| crystal | symmetry | system | method | result |
|---|---|---|---|---|
| K2AgGa3F12 | R-3m | - | r2SCAN | nearest neighbours (Ga–F) 1.83 Å; nearest neighbours (Ag–F) 2.52 Å; nearest neighbours (K–F) 2.61 Å |
| Y2CoNiC | P4/mmm | - | r2SCAN | unscreened plasma energy of free electrons 3.45 eV; least unscreened plasma energy over polarisations 3.39 eV; lowest plasmon 14.33 eV; sunlight absorbed by an opaque piece 47 %; daylight through a 10 nm film 30 %; width of hyperbolic range 0.00 eV |
| La4Ge2Sb | I-42d | - | r2SCAN | site moments (La) 0.05 μB |
| Mg5Rh6Te | Cmmm | - | r2SCAN | permittivity at 633 nm (ε1) -2.4; permittivity at 633 nm (ε2) 20 |
| Cr2MnFeAl2 | P4mm | - | r2SCAN | electrons per atom (filled shells, Al 3p) 2.5; band centre from the Fermi level (filled shells, Al 3p) -3.62 eV |
| double perovskite Ca2GaNbO6 | - | - | r2SCAN | mean electron effective mass 3.10 electron masses |
| Th9PaO20 | P-1 | - | r2SCAN | other spins edge below the valence band top 3.88 eV; other spins edge above the conduction band bottom 0.19 eV |
| Rb2GdScS4 | P-3m1 | - | HSE06 | calculated least direct gap 3.02 eV |
| WMoSi4 | C2/m | - | r2SCAN | electrons per atom (filled shells, W 5d) 5.5; band centre from the Fermi level (filled shells, W 5d) -3.33 eV; electrons per atom (filled shells, Mo 4d) 5.7; band centre from the Fermi level (filled shells, Mo 4d) -3.21 eV; electrons per atom (filled shells, Si 3p) 2.7; band centre from the Fermi level (filled shells, Si 3p) -4.99 eV |
| ZrTiRh | P4/nmm | - | r2SCAN | plasma frequency 3.45 eV; rms Fermi velocity 3.68 ×10⁵ m/s; resistivity times mean free path 16.6 ×10⁻¹⁶ Ω m²; lowest plasma frequency 2.55 eV; highest plasma frequency 3.82 eV; resistivity times mean free path along best axis 13.6 ×10⁻¹⁶ Ω m² |
| RbNbBr3Cl3 | R3m | - | r2SCAN+rVV10 | energy above hull 33 meV/atom; cohesive energy 3.52 eV/atom; density 3.30 g/cm³ |
| C4H6O4Zn | P2_1/c | - | r2SCAN+rVV10 | energy above hull 104 meV/atom; cohesive energy 4.62 eV/atom; density 2.05 g/cm³ |
| Fr2LiYbCl6 | Fm-3m | - | r2SCAN+rVV10 | highest NQR line (Cl) 5.41 MHz |
| ScZr2Zn6 | P6/mmm | - | r2SCAN | unscreened plasma energy of free electrons 4.02 eV; least unscreened plasma energy over polarisations 3.57 eV; lowest plasmon 15.04 eV; plasmonic quality −ε1/ε2 at 633 nm 0.17; sunlight absorbed by an opaque piece 46 %; daylight through a 10 nm film 36 % |
| La3Pt8Au | R3m | - | r2SCAN | shear modulus 57.1 GPa; Young's modulus 152 GPa; Poisson ratio 0.33; density 15.5 g/cm³; hydrostatic bulk modulus 153 GPa; universal anisotropy index 0.25 |
| Ti3Ta3Sn2 | R32 | - | r2SCAN | quadrupole coupling size (Ta) 862 MHz; highest NQR line (Ta) 183 MHz; field gradient Vzz (Sn) 0.35 ×10²¹ V/m²; field gradient's asymmetry (Sn) 0.00 |
| RaAtBr | Pnma | - | r2SCAN+rVV10 | calculated least direct gap 3.73 eV; calculated band gap with spin-orbit coupling 3.02 eV; calculated least direct gap with spin-orbit coupling 3.02 eV |
| Dy2Te4O11 | C2/c | - | r2SCAN | electrons per atom (filled shells, O 2p) 5.0; band centre from the valence band top (filled shells, O 2p) -2.63 eV |
| Ca2Pt6B | Fm-3m | - | r2SCAN | interband ε2 (3 eV) 14; interband ε2 (5 eV) 5.7 |
| Ce2N2H | P-3m1 | - | r2SCAN | mean Bader charge (Ce) 1.92 e; mean Bader charge (N) -1.59 e; mean Bader charge (H) -0.65 e |
| C12H16Br2MnN8 | C2/c | - | HSE06 | calculated least direct gap 5.03 eV |
| LaPdSb | P63mc | - | r2SCAN+rVV10 | colour CIELAB (L*) 74; colour CIELAB (a*) 6; colour CIELAB (b*) 8; colour CIELAB (C*) 10 |
| C15H14BrNO | P-1 | - | r2SCAN+rVV10 | nearest neighbours (C–H) 1.08 Å; nearest neighbours (C–O) 1.35 Å; nearest neighbours (C–C) 1.39 Å; nearest neighbours (C–N) 1.41 Å; nearest neighbours (C–Br) 1.91 Å |
| K4UNp3S8 | R-3m | Mössbauer signal from 237Np nuclei | r2SCAN+rVV10 | isomer shift against NpAl2 (Np) 23 mm/s |